r2SCAN+rVV10 gives F_i in Ga2BiP in No. 122 (remark: may include the filling of a band) an E_b of one added F atom of 2.42 eV. r2SCAN+rVV10 gives Cs8K8Pb15RuCl48 in No. 2 a volume of 32 Å3/atom. HSE06+D3 gives BN in P63/mmc a formation energy from the elements of -1.3 eV atom⁻¹. In experiments on it, the formation enthalpy is -252.3 kJ/mol, or -1.307 eV/atom (hexagonal (α, graphite-like)). r²SCAN predicts that Rh2CdSn in No. 225 has a mass density of 11.12 g/cm^3, an atomization energy per atom of 4.19 eV atom⁻¹ and a Fermi-level density of states of 0.718 per eV per atom.